First-principles data

According to r2SCAN+rVV10, monoclinic Sr<sub>2</sub>PaP<sub>3</sub> [C2/m, #12] (remark: without LO-TO splitting) has a highest optical phonon frequency at Γ of 306 1/cm. At the r2SCAN meta-GGA level, monoclinic Al<sub>7</sub>O<sub>3</sub>(PO<sub>4</sub>)<sub>5</sub> [C2, #5] (remark: without LO-TO splitting) shows a highest optical phonon frequency at Γ of 1236 1/cm. According to r2SCAN meta-GGA, orthorhombic CaMgMn<sub>2</sub>O<sub>4</sub> [Pmn2<sub>1</sub>, #31] (remark: without LO-TO splitting) has a highest optical phonon frequency at Γ of 562 1/cm. At the B3LYP level, cubic Zn<sub>3</sub>BeSe<sub>4</sub> [P-43m, #215] (remark: without LO-TO splitting) shows a highest optical phonon frequency at Γ of 421 1/cm.